At the SCAN level, NbMoCu3Al3 in No. 6 shows a density of states within about 0.4 eV of the Fermi level of 0.510 states/eV per atom.